DFT results

Within DFT-r2SCAN, monoclinic ordered Zr1.5Ti0.5O3Te (Pm) is found to have a D_calc of 5.522 g cm⁻³, an average nearest-neighbor distance ⟨d_NN⟩ of 2.136 Å, a cell length a of 6.143 Å, a lattice constant b of 3.622 Å, a unit cell dimension c of 9.128 Å and a lattice angle β of the conventional cell of 95.20 degrees. orthorhombic Cd2SiO4 (Pbam) was studied in DFT-PBE, where its D_calc equals 6.726 g cm⁻³, its average nearest-neighbor distance ⟨d_NN⟩ equals 1.958 Å, its cell length a equals 5.476 Å, its lattice constant b equals 9.718 Å, its unit cell dimension c equals 2.941 Å and its average of the 6 shortest interatomic distances from the Si site equals 1.861 Å. Within DFT-PBE, cubic Ba2TlReO6 (Fm-3m) is found to have a D_calc of 7.147 g cm⁻³, an average nearest-neighbor distance ⟨d_NN⟩ of 2.212 Å, a cell length a of 8.911 Å and an average of the 6 shortest interatomic distances from the Tl site of 2.567 Å. Within DFT-PBE, monoclinic TiNbAl4 (P2) is found to have a D_calc of 4.090 g cm⁻³, an average nearest-neighbor distance ⟨d_NN⟩ of 2.684 Å, a cell length a of 5.120 Å, a lattice constant b of 7.113 Å, a unit cell dimension c of 8.325 Å and a lattice angle β of the conventional cell of 92.71 degrees.